First-principles data

compound	symmetry	method	distance to the next valence band [eV]
CaAl2SiO6	P1, no. 1	r²SCAN	0.14
Na2PbP2O7	P-1, no. 2	r²SCAN	0.07
CaInAlF6	P312, no. 149	r²SCAN	2.69
C3H5N7O2	Cc, no. 9	r²SCAN+rVV10	0.00
CuGa2Se3I	Cm, no. 8	r²SCAN+rVV10	0.26
KTh2(PO4)3	C2/c, no. 15	r²SCAN	0.00
Ba2Si2Te5	Pna21, no. 33	r²SCAN+rVV10	0.00
Cs3KCd2Pb2	Pm, no. 6	r²SCAN	0.13
Li2V2O5F2	Cc, no. 9	r²SCAN	0.00
Sr3P3N7	P2/c, no. 13	r²SCAN	0.00
KGaThCl6	P-31c, no. 163	r²SCAN+rVV10	0.30
RbAgMg2F6	P4/mmm	r²SCAN	0.05
Cs3ErY2Te6	C2/m, no. 12	r²SCAN+rVV10	0.00
Cs2KNaTe2	Ibam, no. 72	r²SCAN+rVV10	0.00
C14H12F3NO4	P-1	r²SCAN+rVV10	0.13
FrK2Au3Bi2	R-3m	r²SCAN+rVV10	0.25